Computed values

rhombohedral Mn$_2$MoN [R3m] (+2% biaxial strain in the (11-20) plane) was studied in HISS, where its calculated band-gap energy equals 0.0 eV.

87R-silicon carbide (+1.5% uniaxial strain along [1-100], other dimensions held) was studied in GFN1-xTB (tight binding), where its calculated band-gap energy equals 2.2 eV. Experimentally, unstrained SiC (phase not stated) has a band gap of 3.05 eV (one of several polytypes).

Within MN15, LaAlS3 [R-3c] (-3% uniaxial strain along [1-100]) (remark: doubtful: the cells may differ in a second way, such as a distortion that only some of them made, so their differences needn't come from the stated change) is found to have a calculated band-gap energy of 4.1 eV.

UPt5Al2 [I4/mmm] was studied in HSE06, where its calculated band-gap energy equals 0.0 eV.